Simulation summary

We ran ωB97M-V/SMD//B3LYP-D4 on TS3 for Si–N cleavage in Si(NH$_{2}$)$_{2}$F-NHSiH$_{3}$ (Si3N4 cluster model) by OH⁻ in water (1 further explicit water, etchant at 1 mol/L, associative path; at this point: Si-N breaks and H transfer) and found that its Si-N Wiberg bond order (bond to the leaving group) is 0.22, its IAO partial charge of the central Si is 1.82 e and its IAO charge on the leaving N is -1.00 e.
We ran ωB97M-V/SMD//B3LYP-D4 on the first transition state in the aqueous cleavage of the Si-N bond of Si(OPO(OH)2)(OH)2-NHSiH3 (a cluster model of nitride in phosphoric acid) by water (helped by H3PO4) (3 further explicit waters, etchant at 1 mol/L, associative path; at this point: Si-O forms) and found that its Si-N Wiberg bond order (bond to the leaving group) is 0.52, its IAO partial charge of the central Si is 1.89 e, its IAO charge on the leaving N is -0.95 e and its WBI of the forming Si–O bond is 0.19.
We ran ωB97M-V/SMD//B3LYP-D4 on transition state 1 of the Si(NHSiH$_{3}$)$_{2}$F-NHSiH$_{3}$ + H$_{2}$PO$_{4}$⁻ reaction in water (Si-N cleavage, silicon nitride cluster model) (3 further explicit waters, etchant at 1 mol/L, associative path; at this point: Si-O forms) and found that its Si-N Wiberg bond order (bond to the leaving group) is 0.71, its IAO partial charge of the central Si is 1.81 e, its IAO charge on the leaving N is -1.17 e and its WBI of the forming Si–O bond is 0.14.
We ran ωB97M-V/SMD//B3LYP-D4 on TS2 for Si–N bond cleavage in SiF$_{3}$–NHSiH$_{3}$ (silicon nitride cluster model) by H$_{2}$PO$_{4}$⁻ in water (3 further explicit waters, etchant at 1 mol/L, associative path; at this point: 2 H transfers) and found that its Si-N Wiberg bond order (bond to the leaving group) is 0.63, its IAO partial charge of the central Si is 1.98 e and its IAO charge on the leaving N is -1.08 e.
We ran ωB97M-V/SMD//B3LYP-D4 on the first transition state in the aqueous cleavage of the Si-N bond of Si(OH)3-NHSiH3 (a cluster model of silicon nitride) by HO2⁻ (keeping its O-O bond) (3 further explicit waters, etchant at 1 mol/L, associative path; at this point: Si-O forms) and found that its Si-N Wiberg bond order (bond to the leaving group) is 0.71, its IAO partial charge of the central Si is 1.85 e, its IAO charge on the leaving N is -1.18 e and its WBI of the forming Si–O bond is 0.20.
We ran ωB97M-V/SMD//B3LYP-D4 on the sixth transition state in the aqueous cleavage of the Si-N bond of Si(NH2)3-NHSi(CH3)3 (a cluster model of SiCN) by H3PO4 (3 further explicit waters, etchant at 1 mol/L, associative path; at this point: Si-O forms) and found that its Si-N Wiberg bond order (bond to the leaving group) is 0.81, its IAO partial charge of the central Si is 1.77 e, its IAO charge on the leaving N is -1.18 e and its WBI of the forming Si–O bond is 0.06.
We ran ωB97M-V/SMD//B3LYP-D4 on the first transition state in the aqueous cleavage of the Si-N bond of SiH-NH at a corner of the cage Si4(NH)6, whose other corners bear H (a cluster model of silicon nitride) by HF with H3O⁺ (3 further explicit waters, etchant at 1 mol/L, its parts already together, associative path; at this point: Si-F forms and 3 H transfers) and found that its Si-N Wiberg bond order (bond to the leaving group) is 0.55, its IAO partial charge of the central Si is 1.48 e, its IAO charge on the leaving N is -0.96 e and its WBI of the forming Si–F bond is 0.16.
We ran ωB97M-V/SMD//B3LYP-D4 on the second intermediate in the aqueous cleavage of the Si-N bond of Si(NHSiH3)F2-NHSiH3 (a cluster model of silicon nitride) by acid hydrolysis with H3O⁺ (3 further explicit waters, etchant at 1 mol/L, associative path; at this point: adduct) and found that its Si-N Wiberg bond order (bond to the leaving group) is 0.51, its IAO partial charge of the central Si is 1.90 e, its IAO charge on the leaving N is -0.95 e and its Si-O Wiberg bond order (new bond) is 0.68.